DFT results

Q: What does GGA-PBEsol give for Be4ZnTe5 (space group I-4m2)?
A: The CBM effective mass is 0.38 m_0.

Task: estimate the HSE06@PBE result for As2Cd2Sr (space group P-3m1).
Answer: theoretical lowest direct band-gap energy E_dir 0.790 eV

Task: estimate the LDA result for N8Si3Sn3 (space group Pm).
Answer: theoretical bandgap energy 1.51 eV

Task: estimate the r²SCAN result for MnN2Ni (space group I-42d).
Answer: mean density of states in a window of roughly ±0.2 eV centred on E_F 0.726 states/eV per atom